Within transition-state theory on ωB97M-V//r²SCAN+rVV10, the reaction O-H* + Ru(tmm)(CO)3 → O-Ru(CO)3(tmm·H)* (Ru(tmm)(CO)3 = tricarbonyl(trimethylenemethane)ruthenium) on dehydrated a-SiO2 (1.4 free OH nm⁻², strained and exposed Si) (1.45 nm² cell, gas at 10 Pa) (remark: r2SCAN+rVV10 missed its lab check on sticking probabilities; a lower path may exist; one patch of a glass that a learned potential made; the product can fall back, so it assumes a further step that takes 1 s; the saddle covers only part of the step; the saddle may be that of another motion; the slab has a lower form) is found to have a log10 of net reaction events per site per second at 150 °C, disregarding competing reactions of -6.1, a log10 of net reaction events per site per second at 250 °C, disregarding competing reactions of -5.9, a log10 of net reaction events per site per second at 350 °C, disregarding competing reactions of -7.1 and a log10 of net reaction events per site per second at 450 °C, disregarding competing reactions of -8.0.